{"formula": "gallium aluminum arsenide Ga2Al3As5", "sg": "Cm, No. 8", "xc": "SCAN+rVV10", "hole mass (harmonic mean over directions) [m_e]": 0.197}
{"formula": "zirconium niobium carbide Zr2Nb2C3", "sg": "C2/m, No. 12", "xc": "DFT-LDA", "density of states within about 0.2 eV of the Fermi level [states/eV per atom]": 0.313}
{"formula": "strontium calcium platinum oxide SrCaPt2O6", "sg": "C2/m, No. 12", "xc": "r²SCAN", "energy of formation [eV per atom]": -1.75}
{"formula": "Cu4Hf2SSe5", "sg": "Pm, No. 6", "xc": "TASK", "onset of strong absorption (10 per μm) [eV]": 2.232, "reflectance at 589 nm [%]": 31.03, "refractive index at 589 nm": 3.480, "extinction coefficient at 589 nm": 0.336, "refractive index at 193 nm": 2.085, "extinction coefficient at 193 nm": 1.296}